Computed values

Q: What does HSE06 give for Rh replacing Si in tetragonal zirconium silicate (I41/amd)?
A: The dNN(Rh–O) at q = -1 is 1.89 angstrom, the distance of the Rh atom from the lattice site, charge -1 is 0.32 angstrom, the dNN(Rh–O) at q = -2 is 1.92 angstrom, the distance of the Rh atom from the lattice site, charge -2 is 0.57 angstrom, the dNN(Rh–O) at q = -3 is 1.95 angstrom and the distance of the Rh atom from the lattice site, charge -3 is 0.94 angstrom.

Task: estimate the r²SCAN result for Rh replacing Ti in rhombohedral barium titanate (R3m).
Answer: dNN(Rh–O) at q = +2 1.93 angstrom, distance of the Rh atom from the lattice site, charge +2 0.13 angstrom, dNN(Rh–O) at q = +1 1.90 angstrom, distance of the Rh atom from the lattice site, charge +1 0.11 angstrom, dNN(Rh–O) at q = 0 1.98 angstrom and distance of the Rh atom from the lattice site, charge 0 0.11 angstrom